| compound | symmetry | case | theory | result |
|---|---|---|---|---|
| tetragonal Cs2TlCl5 | I4mm, #107 | uniaxial [110] strain of +1.5% | LDA | computed smallest direct gap 1.912 eV |
| orthorhombic MgHgZn2Te4 | Amm2, #38 | (010)-plane biaxial strain: -2% | HSE06 | computed smallest direct gap 1.382 eV; energy relative to the unstrained cell 6.499 meV/atom; mean in-plane stress, positive in tension -1.613 GPa |
| monoclinic Pb3SeSTe | C2/c, #15 | - | MGGAC | computed smallest direct gap 0.799 eV |
| monoclinic C12H16CdN2S8 | C2/m, #12 | - | r2SCAN0 | computed smallest direct gap 3.278 eV |